## Ti₂RuNiGe₂ (space group Pmn2₁), (100) face, 7.6 Å thick layer
HSE03 results
electronic density of states near the Fermi level (within about 0.2 eV): 0.546 states/eV per atom

## HfPd₂Cu (space group Pmmn)
r²SCAN results
heat of formation: -0.6 eV per atom

## Nb5CrCN5 (space group Pm), Bi substituting for Nb (site 5 of 5), 1 in 10
HSE results
remark: not the ground state; doubtful: it includes the strain energy of another functional's geometry
energy of substitution: 6.8 eV

## InAl₃As₂Sb₂ (space group Cmm2)
GGA-PBEsol results
G_Hill: 30.13 GPa
polycrystalline Young's modulus (Hill): 77.10 GPa
Hill-averaged Poisson ratio: 0.280
Vickers hardness predicted by an empirical model: 4.549 GPa

## Ta4GaC3 (space group P63/mmc), N substituting for C (site 1 of 2), 5.56% N
r²SCAN results
cell parameter a: 3.137 Å
c lattice constant: 23.81 Å
mean distance between the dopant and its 6 nearest neighbours: 2.287 Å
relative variation of the volume per atom: -0.004 %

## CaIrO3 (space group Cmcm), (110) surface, 12.1 Å film
GGA-PBEsol results
remark: doubtful
magnetic moment per atom: 0.0 μB/atom

## V₃Ru (space group Fm3̄m), (110) face, 6.3 Å thick layer
PET-OMAD-S (machine-learned potential) results
surface formation energy: 2.9 J/m2

## YCu6Ge2 (space group P4/mmm), neutral H interstitial, 36-atom cell, from the pure elements
rMS-RPBEl results
remark: doubtful: it includes the strain energy of another functional's geometry
energy of formation: 0.4 eV